DFT results

## surface reaction BH3* + Cl* ⟶ BH2* + HCl* on the Ru(0001) slab
harmonic transition-state theory on r2SCAN+rVV10//rev-vdW-DF2 results
remark: the same calculation in rev-vdW-DF2 missed its lab check on barriers; no saddle, and the path may rise further
log10 of the forward rate constant in s⁻¹ (200 °C, per site at unit coverages): -9.3
log10 of the forward rate constant in s⁻¹ (300 °C, per site at unit coverages): -5.0
log10 of the forward rate constant in s⁻¹ (400 °C, per site at unit coverages): -1.9
log10 of the backward rate constant in s⁻¹ (300 °C, per site at unit coverages): 12.4

## reaction cyclo[C(CH2CH3)CH2CHCHCHCH]* → PhEt* + H* on Mo(321), PhEt: ethylbenzene
harmonic transition-state theory on rev-vdW-DF2 results
remark: this method missed its lab check on barriers
log10 of the forward rate constant in s⁻¹ (200 °C): 11.5
log10 of the forward rate constant in s⁻¹ (300 °C): 11.9
log10 of the forward rate constant in s⁻¹ (400 °C): 12.2
log10 of the backward rate constant in s⁻¹ (300 °C, per site at unit coverages): 3.9